First-principles data

Mo(110) surface with a 1/2 ML (2×1) oxygen overlayer in threefold sites, surface Mo atom (bonded to 2 O and 10 Mo, and to Br of the adsorbate; 1.1 Å below the adsorbate-free surface's top heavy atom) beside reacted HBr (split into Br (on Mo) and H (on Mo)), coverage 0.89 per nm²; PBEsol ΔSCF on r2SCAN+rVV10 geometries (remark: other products may be lower); Mo 3d5/2 XPS peak position on a Fermi-referenced binding-energy scale calibrated with one measured line 228.28 eV; Mo 3d5/2 core-level shift with respect to the substrate line 0.39 eV